Simulation summary

| formula | case | functional | remark | infrared intensity per cell for polarization perpendicular to the surface [km/mol] |
|---|---|---|---|---|
| amorphous SiO2 with 4.1 OH per nm² | band of the Si-H stretch of SiH3 bonded to O (the higher in wavenumber of 2 such; one mode per cell) at the reacting site before the step O-H* + O-SiH3* → (O)2SiH2* + H2 (earlier: SiH3(NiPr2) binds at O-H and loses NiPr2 as HNiPr2), 1.5 nm² cell | rev-vdW-DF2 | not checked against measurements; one small patch, and a learned potential made the glass | 3.2 |
| Si(110) slab with H atoms on the remaining surface sites | band of the bend of SiH bonded to three Si (the lower in wavenumber of 2 such; 2 modes per cell) at the reacting site after the step Si2H6(g) → SiH3* + SiH3* (at two bonded surface atoms (bare Ge and bare Ge)), simulation cell of 1.3 nm² | r²SCAN+rVV10 | not checked against measurements; this method's intensities are noisy on Si and Ge, and weak ones by twofold or more; the product may have lower forms | 1.7 |